First-principles data

formula, system, functional, remark, result
"Si(110), with one H on each top Si atom", "etch step (*Si)(*SiH)2Si(OH) + H2O(g) → (*Si)(*SiH)Si(OH)2 + *SiH2 (H2O breaking the Si-Si chain bond), 1.25 nm² cell", transition-state theory on HSE06-D3(BJ)//r2SCAN+rVV10, r2SCAN+rVV10 missed its lab check on barriers, log10 of the forward rate per vacant site (s⁻¹) from the gas at a reactant partial pressure of 1 Torr and 25 °C -30.3; log10 of the forward rate per vacant site (s⁻¹) from the gas at a reactant partial pressure of 1 Torr and 250 °C -16.4; log10 of the forward rate per vacant site (s⁻¹) from the gas at a reactant partial pressure of 1 Torr and 600 °C -8.9; log₁₀[k(25 °C)/s⁻¹] for reaction from the adsorbed complex -25.9; log₁₀[k(250 °C)/s⁻¹] for reaction from the adsorbed complex -10.1; log₁₀[k(600 °C)/s⁻¹] for reaction from the adsorbed complex -1.6
α-quartz SiO2(0001) slab at a geminal hydroxyl coverage of 9.7 OH/nm², "etch step (*O)Si(OH)3 + H2O(g) → *OH + Si(OH)4(g) (H2O breaking the last Si-O back bond; once the site has reacted with 1 H2O), in-plane cell area of 1.44 nm²", transition-state theory on HSE06-D3(BJ)//r2SCAN+rVV10 with a ωB97M-V cluster correction, r2SCAN+rVV10 missed its lab check on barriers; a higher saddle may lie on the way; the products lie above the transition state, log10 of the forward rate per vacant site (s⁻¹) from the gas at a reactant partial pressure of 1 Torr and 25 °C -13.2; log10 of the forward rate per vacant site (s⁻¹) from the gas at a reactant partial pressure of 1 Torr and 250 °C -7.0; log10 of the forward rate per vacant site (s⁻¹) from the gas at a reactant partial pressure of 1 Torr and 600 °C -3.6; log₁₀[k(25 °C)/s⁻¹] for reaction from the adsorbed complex -11.9; log₁₀[k(250 °C)/s⁻¹] for reaction from the adsorbed complex -1.6; log₁₀[k(600 °C)/s⁻¹] for reaction from the adsorbed complex 3.8
adsorbate-free amorphous InGaZnO4, "etch step CH2F2(g) → CH2F (on 1 O) + F (on 2 Zn) (CH2F2 breaking its C-F bond), in-plane cell area of 1.16 nm²", transition-state theory on HSE06-D3(BJ)//r2SCAN+rVV10, not checked against measurements; one patch of a glass that a learned potential made, log10 of the forward rate per vacant site (s⁻¹) from the gas at a reactant partial pressure of 1 Torr and 250 °C -7.5; log10 of the forward rate per vacant site (s⁻¹) from the gas at a reactant partial pressure of 1 Torr and 600 °C -3.6; log₁₀[k(25 °C)/s⁻¹] for reaction from the adsorbed complex -14.7; log₁₀[k(250 °C)/s⁻¹] for reaction from the adsorbed complex -2.9; log₁₀[k(600 °C)/s⁻¹] for reaction from the adsorbed complex 3.3
Cl-covered Ge(111), "reaction SiH2Cl2(g) + Cl* → H* + SiHCl3(g) (exchange with a surface group; the two bonds swap partners) at a surface Ge atom, surface supercell of 1.25 nm²", transition-state theory on HSE06-D3(BJ)//r2SCAN+rVV10, not checked against measurements, "log10 of the rate in s⁻¹ per unoccupied site for gas-phase reactant at 1 Torr crossing the barrier at 300 °C -13.4; log10 of the rate in s⁻¹ per unoccupied site for gas-phase reactant at 1 Torr crossing the barrier at 400 °C -11.2; log10 of the rate in s⁻¹ per unoccupied site for gas-phase reactant at 1 Torr crossing the barrier at 500 °C -9.6; lg(k/s⁻¹), adsorbed state → TS, at 300 °C -5.0; lg(k/s⁻¹), adsorbed state → TS, at 400 °C -2.6; lg(k/s⁻¹), adsorbed state → TS, at 500 °C -0.8"
otherwise H-covered Si(110), "reaction SiH2Cl2(g) → SiH2Cl* + Cl* (dissociative adsorption) at two bonded surface atoms (bare Ge and bare Ge), 1.25 nm² cell", transition-state theory on HSE06-D3(BJ)//r2SCAN+rVV10 with a ωB97M-V cluster correction, r2SCAN+rVV10 missed its lab check on barriers, "log10 of the rate in s⁻¹ per unoccupied site for gas-phase reactant at 1 Torr crossing the barrier at 400 °C 0.5; log10 of the rate in s⁻¹ per unoccupied site for gas-phase reactant at 1 Torr crossing the barrier at 600 °C 0.7; log10 of the rate in s⁻¹ per unoccupied site for gas-phase reactant at 1 Torr crossing the barrier at 800 °C 0.8; log10 of the rate in s⁻¹ per unoccupied site for gas-phase reactant at 1 Torr crossing the barrier at 1000 °C 1.0; lg(k/s⁻¹), adsorbed state → TS, at 400 °C 8.2; lg(k/s⁻¹), adsorbed state → TS, at 600 °C 8.9"
"NH2/NH-terminated β-Si3N4(0001) (6.0 NH2 nm⁻², 6.0 NH nm⁻²)", "reaction N-H* + SiHCl3 → N-SiHCl2* + HCl (first ligand exchange), surface supercell of 1.50 nm²", transition-state theory on HSE06-D3(BJ)//r2SCAN+rVV10, r2SCAN+rVV10 missed its lab check on barriers; a lower path may exist, log10 of the rate in s⁻¹ per unoccupied site for gas-phase reactant at 1 Torr crossing the barrier at 300 °C 4.3; log10 of the rate in s⁻¹ per unoccupied site for gas-phase reactant at 1 Torr crossing the barrier at 400 °C 3.8
otherwise H-covered Ge(001) with a (2×1) reconstruction, "reaction Ge2H6(g) → GeH3* + GeH3* (dissociative adsorption; GeH3 goes to the Sn atom and GeH3 to the Ge atom) at the two atoms of one dimer (bare Ge and bare Sn), surface supercell of 2.56 nm²", transition-state theory on r2SCAN+rVV10, this method missed its lab check on barriers; a lower path may exist, "log10 of the rate in s⁻¹ per unoccupied site for gas-phase reactant at 1 Torr crossing the barrier at 300 °C -3.5; log10 of the rate in s⁻¹ per unoccupied site for gas-phase reactant at 1 Torr crossing the barrier at 400 °C -2.7; log10 of the rate in s⁻¹ per unoccupied site for gas-phase reactant at 1 Torr crossing the barrier at 500 °C -2.1; lg(k/s⁻¹), adsorbed state → TS, at 300 °C 3.1; lg(k/s⁻¹), adsorbed state → TS, at 400 °C 4.5; lg(k/s⁻¹), adsorbed state → TS, at 500 °C 5.6"